DFT results

ScV3O9 in C2/c was studied in r²SCAN, where its volume equals 16 Å³ per atom.

AuBi2 in #205 was studied in r²SCANh, where its calculated band gap equals 0.0 eV.

Within r²SCAN+rVV10, the (100) face of chalcopyrite-type LiPN2 is found to have a surface energy of 2.5 J/m².

Within r²SCAN+rVV10, the (107) face of Cs3Hg4 in #71 is found to have a work function of 2.2 eV.

Within r²SCAN, Pb7GeO16 in #71 is found to have a density of 9.11 g/cm³, an energy above competing phases of 40 meV/atom and a cohesive energy of 3.87 eV/atom.

Within r²SCAN, Ba3Ta5O15 in #127 is found to have a density of 8.13 g/cm³, an energy above competing phases of -4 meV/atom, a cohesive energy of 7.11 eV/atom and a states at Fermi level of 0.10 per eV per atom.

The (30-31) surface of SrPd3In2 in P6/mmm was studied in r²SCAN, where its work function equals 3.7 eV.

Within PBEsol, the (01-12) surface of PtGe64 in R-3m is found to have a work function of 4.6 eV.

Within r²SCAN, Ni3Pt4Zn in #139 is found to have a density of 15.85 g/cm³, an energy above competing phases of 8 meV/atom, a cohesive energy of 5.02 eV/atom and a states at Fermi level of 0.75 per eV per atom.

In6Se7 in #11 was studied in r²SCAN+rVV10, where its formation energy equals -0.6 eV per atom.

CdInSbTe in #25 was studied in r²SCAN+rVV10, where its shear modulus equals 17 GPa and its Young's modulus equals 45 GPa.

Within r²SCAN, HoNiAl4 in #63 is found to have a density of 5.45 g/cm³, an energy above competing phases of -3 meV/atom and a states at Fermi level of 0.32 per eV per atom.